| compound | case | method | remark | ICOHP before modification, averaged over the intact back bonds between N and lifted surface Ga bound to 2 added F [eV] | avg. intact Ga-N back-bond ICOHP (after modification, lifted surface Ga bonded to 2 added F) [eV] |
|---|---|---|---|---|---|
| GaN(10-10) whose top Ga and N atoms bear one F and one H respectively, with 3 F substituted for each of 4.1 N per nm² | 0.99 nm^2 surface supercell | r2SCAN+rVV10 | from a provisional projection | -5.68 | -4.70 |